crystal & case & theory & remark & l = 0 component of the spin population in the atom's PAW augmentation sphere [electrons] & p-projected spin density integrated over the atomic PAW sphere [electrons] & local d spin magnetization in the PAW sphere [electrons] \\
\hline
low-density amorphous InGaZnO$_4$ (5.24 g/cm³) & Ga atom (neighbours O at 1.81, 1.82 and 1.85 Å; nearest metal Zn at 3.05 Å; 1.92 Å from the defect) at an O vacancy (charge +1; the missing O was bonded to 2 Ga and 2 Zn; nearest metals Ga at 1.7 Å, Ga at 1.9 Å, Zn at 2.5 Å, Zn at 3.3 Å and Zn at 3.7 Å) & DFT (r2SCAN) & a learned potential made the glass; this form is never the stable one in HSE06 & 0.030 & 0.051 & 0.015 \\